First-principles data

TiNb<sub>2</sub>N (space group P4/nmm)
functional: r2SCAN
density: 7.306 g/cc
average nearest-neighbor distance: 2.220 Å
lattice parameter a: 3.140 Å
unit cell dimension c: 11.42 Å
mean distance between the titanium site and the 5 closest atoms: 2.179 Å

PbCdTe2 (space group Pmc21)
functional: r2SCAN
density: 5.938 g/cc
average nearest-neighbor distance: 2.893 Å
lattice parameter a: 4.621 Å
unit-cell edge length b: 9.712 Å
unit cell dimension c: 7.163 Å
mean distance between the lead site and the 4 closest atoms: 3.187 Å

Ag<sub>3</sub>TlBi<sub>2</sub>O<sub>6</sub> (space group C2/m)
functional: r2SCAN
density: 8.169 g/cc
average nearest-neighbor distance: 2.133 Å
lattice parameter a: 6.196 Å
unit-cell edge length b: 10.73 Å
unit cell dimension c: 6.690 Å
lattice angle β of the conventional cell: 107.8 °

Cs2Na2HgAs2 (space group R-3m)
functional: HSE06
density: 4.026 g/cc
average nearest-neighbor distance: 2.993 Å
lattice parameter a: 5.463 Å
unit cell dimension c: 31.70 Å
mean distance between the cesium site and the 10 closest atoms: 3.845 Å

Zr5Sn (space group Cmmm)
functional: r2SCAN
density: 6.997 g/cc
average nearest-neighbor distance: 3.094 Å
lattice parameter a: 4.395 Å
unit-cell edge length b: 14.25 Å
unit cell dimension c: 4.357 Å
mean distance between the tin site and the 12 closest atoms: 3.190 Å

Ge<sub>3</sub>SeTe<sub>2</sub> (space group Immm)
functional: r2SCAN
density: 6.081 g/cc
average nearest-neighbor distance: 2.892 Å
lattice parameter a: 4.141 Å
unit-cell edge length b: 5.873 Å
unit cell dimension c: 12.40 Å
mean distance between the germanium site and the 6 closest atoms: 2.930 Å

SrAu<sub>2</sub>Al (space group R-3m)
functional: r2SCAN
density: 8.887 g/cc
average nearest-neighbor distance: 2.823 Å
lattice parameter a: 4.477 Å
unit cell dimension c: 16.42 Å
mean distance between the gold site and the 6 closest atoms: 2.750 Å

IrSn<sub>2</sub> (space group P4<sub>2</sub>/mnm)
functional: r2SCAN
density: 9.599 g/cc
average nearest-neighbor distance: 2.604 Å
lattice parameter a: 6.241 Å
unit cell dimension c: 3.816 Å
minimum distance from Ir to any other atom: 2.604 Å

Hf<sub>3</sub>Bi (space group Pm-3n)
functional: r2SCAN
density: 13.89 g/cc
average nearest-neighbor distance: 2.896 Å
lattice parameter a: 5.625 Å
mean distance between the hafnium site and the 14 closest atoms: 3.269 Å

SrGeTa2O8 (space group C2/m)
functional: r2SCAN
density: 5.997 g/cc
average nearest-neighbor distance: 1.901 Å
lattice parameter a: 8.664 Å
unit-cell edge length b: 5.801 Å
unit cell dimension c: 7.166 Å
lattice angle β of the conventional cell: 91.48 °

Sr3Mg3N2Sb2 (space group Fmmm)
functional: r2SCAN
density: 4.530 g/cc
average nearest-neighbor distance: 2.546 Å
lattice parameter a: 8.790 Å
unit-cell edge length b: 9.707 Å
unit cell dimension c: 10.44 Å
mean separation ⟨d⟩ between strontium and its 2 closest neighbors: 2.621 Å

Ti<sub>3</sub>AlCo<sub>4</sub> (space group Im-3m)
functional: r2SCAN
density: 6.573 g/cc
average nearest-neighbor distance: 2.554 Å
lattice parameter a: 5.899 Å
mean separation ⟨d⟩ between titanium and its 8 closest neighbors: 2.554 Å
mean separation ⟨d⟩ between aluminum and its 8 closest neighbors: 2.554 Å

WPtAgAl (space group F-43m)
functional: r2SCAN
density: 13.83 g/cc
average nearest-neighbor distance: 2.716 Å
lattice parameter a: 6.273 Å
mean distance between the tungsten site and the 8 closest atoms: 2.716 Å

Ca3Ga2As4 (space group C2/c)
functional: r2SCAN
density: 4.252 g/cc
average nearest-neighbor distance: 2.612 Å
lattice parameter a: 12.97 Å
unit-cell edge length b: 10.15 Å
unit cell dimension c: 6.636 Å
lattice angle β of the conventional cell: 91.47 °

In3Al2AsSb4 (space group R3m)
functional: r2SCAN
density: 5.072 g/cc
average nearest-neighbor distance: 2.673 Å
lattice parameter a: 4.465 Å
unit cell dimension c: 54.65 Å
mean distance between the aluminum site and the 4 closest atoms: 2.673 Å

In<sub>2</sub>Ga<sub>2</sub>AsP<sub>3</sub> (space group C2)
functional: HSE06
density: 4.740 g/cc
average nearest-neighbor distance: 2.430 Å
lattice parameter a: 12.75 Å
unit-cell edge length b: 5.744 Å
unit cell dimension c: 5.745 Å
lattice angle β of the conventional cell: 116.6 °

Y<sub>2</sub>Sc<sub>2</sub>GaN<sub>5</sub> (space group Immm)
functional: HSE06
density: 5.463 g/cc
average nearest-neighbor distance: 2.256 Å
lattice parameter a: 3.263 Å
unit-cell edge length b: 4.663 Å
unit cell dimension c: 16.28 Å
mean distance between the gallium site and the 6 closest atoms: 2.288 Å

Cd<sub>2</sub>MnSe<sub>3</sub> (space group P6<sub>3</sub>mc)
functional: r2SCAN
remark: not the ground state
density: 5.149 g/cc
average nearest-neighbor distance: 2.602 Å
lattice parameter a: 4.290 Å
unit cell dimension c: 20.91 Å
mean distance between the selenium site and the 4 closest atoms: 2.624 Å

Ir<sub>3</sub>Li (space group P4/mmm)
functional: r2SCAN
density: 17.59 g/cc
average nearest-neighbor distance: 2.679 Å
lattice parameter a: 2.704 Å
unit cell dimension c: 7.534 Å
mean distance between the lithium site and the 12 closest atoms: 2.698 Å

CTi<sub>2</sub> (space group P-3m1)
functional: PBEsol
density: 4.607 g/cc
average nearest-neighbor distance: 2.097 Å
lattice parameter a: 3.032 Å
unit cell dimension c: 4.877 Å
mean separation ⟨d⟩ between titanium and its 3 closest neighbors: 2.097 Å

Cd<sub>3</sub>MoN<sub>4</sub> (space group Pmn2<sub>1</sub>)
functional: r2SCAN
density: 6.667 g/cc
average nearest-neighbor distance: 2.007 Å
lattice parameter a: 6.981 Å
unit-cell edge length b: 6.068 Å
unit cell dimension c: 5.752 Å
mean distance between the cadmium site and the 4 closest atoms: 2.255 Å

InGa<sub>3</sub>AlP<sub>5</sub> (space group R3m)
functional: r2SCAN
density: 3.929 g/cc
average nearest-neighbor distance: 2.376 Å
lattice parameter a: 3.920 Å
unit cell dimension c: 48.18 Å
mean distance between the phosphorus site and the 4 closest atoms: 2.405 Å

YInS<sub>3</sub> (space group Pnma)
functional: r2SCAN
density: 4.502 g/cc
average nearest-neighbor distance: 2.601 Å
lattice parameter a: 7.061 Å
unit-cell edge length b: 9.672 Å
unit cell dimension c: 6.479 Å
d<sub>avg</sub> (S site to first-shell neighbours): 2.667 Å

Ca<sub>2</sub>C (space group Fm-3m)
functional: r2SCAN
density: 2.499 g/cc
average nearest-neighbor distance: 2.709 Å
lattice parameter a: 6.257 Å
mean distance between the calcium site and the 4 closest atoms: 2.709 Å

YIr (space group P63/mmc)
functional: r2SCAN
density: 10.23 g/cc
average nearest-neighbor distance: 2.775 Å
lattice parameter a: 4.454 Å

Rh<sub>5</sub>Au (space group P4/mmm)
functional: r2SCAN
density: 13.72 g/cc
average nearest-neighbor distance: 2.668 Å
lattice parameter a: 2.717 Å
unit cell dimension c: 11.67 Å
mean distance between the rhodium site and the 12 closest atoms: 2.713 Å

La2SnPbO2 (space group P4mm)
functional: r2SCAN
density: 7.367 g/cc
average nearest-neighbor distance: 2.646 Å
mean separation ⟨d⟩ between tin and its 4 closest neighbors: 3.180 Å
mean separation ⟨d⟩ between lead and its 4 closest neighbors: 3.180 Å

BeCu2GeTe4 (space group I-42m)
functional: r2SCAN
density: 5.810 g/cc
average nearest-neighbor distance: 2.521 Å
lattice parameter a: 5.869 Å
unit cell dimension c: 11.93 Å
mean distance between the germanium site and the 4 closest atoms: 2.659 Å

PdAu2Cu9 (space group P-3m1)
functional: r2SCAN
density: 11.60 g/cc
average nearest-neighbor distance: 2.610 Å
lattice parameter a: 5.249 Å
unit cell dimension c: 6.434 Å
mean distance between the palladium site and the 12 closest atoms: 2.615 Å

MoV<sub>2</sub>B<sub>6</sub> (space group P6/mmm)
functional: r2SCAN
density: 5.984 g/cc
average nearest-neighbor distance: 1.909 Å
lattice parameter a: 5.231 Å
unit cell dimension c: 3.076 Å
mean distance between the molybdenum site and the 12 closest atoms: 2.341 Å

PTeSe (space group C2/m)
functional: r2SCAN
density: 5.002 g/cc
average nearest-neighbor distance: 2.422 Å
lattice parameter a: 13.69 Å
unit-cell edge length b: 3.862 Å
unit cell dimension c: 6.498 Å
lattice angle β of the conventional cell: 113.4 °

CaAg<sub>2</sub>S<sub>2</sub> (space group I4<sub>1</sub>/amd)
functional: HSE06
density: 4.827 g/cc
average nearest-neighbor distance: 2.484 Å
lattice parameter a: 5.913 Å
unit cell dimension c: 12.59 Å
mean distance between the calcium site and the 6 closest atoms: 2.927 Å